{"formula": "Si(001) with a nitrided SiO2 layer", "case": "Si dangling bond (backed by three Si, a model of the Pb1 centre) with added H near the interface, in the silicon, 0.6 Å away from interface 2", "xc": "HISS", "remark": "one site in one model; a lower structure may be missing; the same calculation in HSE06 missed its lab check", "passivation reaction energy (negative if exothermic) exchanging atoms with H2 molecules (Fermi level at mid-gap of Si) [eV]": -1.30}
{"formula": "defect complex of Cu_Ga and H near the interface of amorphous Al2O3 on amorphous InGaZnO4", "case": "a-InGaZnO4 side of interface 1, d = 1.9 Å", "xc": "HSE", "remark": "one site in one model; not checked against measurements", "passivation reaction energy (negative if exothermic) exchanging atoms with H2 molecules (Fermi level at mid-gap of amorphous InGaZnO4) [eV]": -2.35}
{"formula": "O vacancy with added H near the amorphous SiO2/amorphous InGaZnO4 interface", "case": "a-SiO2 side of interface 1, d = 5.6 Å", "xc": "HISS", "remark": "one site in one model; the passivant doesn't stay bonded at the defect; an unsure charge correction; its depth differs with its charge; not checked against measurements", "passivation reaction energy (negative if exothermic) exchanging atoms with H2 molecules (Fermi level at mid-gap of amorphous InGaZnO4) [eV]": -1.91}
{"formula": "defect complex of Ti_In and H near the interface of amorphous HfO2 on amorphous In2O3", "case": "a-In2O3 side of interface 1, d = 3.0 Å", "xc": "r²SCAN", "remark": "one site in one model; not checked against measurements", "passivation reaction energy (negative if exothermic) exchanging atoms with H2 molecules (Fermi level at mid-gap of amorphous In2O3) [eV]": -2.05}